* Co7Pt (Fm-3m): r²SCAN calculated bandgap energy 0.0 eV
* (11-20)-oriented CdZn2S2Se surface (R3m), 5.9-Å-thick slab: LDA CBM depth below vacuum 4.2 eV
* Mn3Ge2 (R-3m), (10-11) surface, 4.2 Å film: PBEsol (remark: doubtful) γ_surf 1.6 J/m^2
* TeS2 (tellurium disulfide) (C2), Se_S, 1 out of 16: r2SCAN+rVV10 (remark: doubtful: it includes the strain energy of another functional's geometry) ΔE_sub 0.1 eV